DFT results

## rhombohedral Ni3Fe in R-3m, (11-20) surface plane, 6.2 Å film
DFT (PBEsol) results
density of states N(E) averaged over approximately E_F ± 0.2 eV: 1.348 states/eV per atom
spin polarization near the Fermi level: -72.32 %
maximum spin magnetic moment on a single atom: 2.979 Bohr magnetons

## tetragonal LaRuFeP2 in I-4m2, (100) surface plane, 9.8 Å film
HISS results
remark: doubtful: it includes the strain energy of another functional's geometry
surface energy per unit area: 1.88 J m-2

## Au5Ag6Ga, (001) film, about 12 Å thick ({110} on the underlying tetragonal axes), with Cd for the outermost Ag
WC results
work function φ: 4.04 eV

## cubic BaPtGa in P2_13
TM results
density of states N(E) averaged over approximately E_F ± 0.4 eV: 0.622 states/eV per atom

## tetragonal ThOPo in P4/nmm, two-dimensional (2D) nanosheet, 2 layers
HISS results
electron effective mass m*: 0.24 mₑ

## hexagonal ScPt3Al2 in P6_3/mmc, (10-10) surface plane, 7.4 Å film
DFT (r2SCAN) results
density of states N(E) averaged over approximately E_F ± 0.2 eV: 0.650 states/eV per atom

## tetragonal HfZr4C4 in I4/m, (100) surface plane, 11.1 Å film
hybrid DFT (HSE06) results
computed energy band gap: 0.00 eV

## orthorhombic MgTi4N5 in Immm
DFT (r2SCAN) results
average volume per atom: 9.5 Å3/atom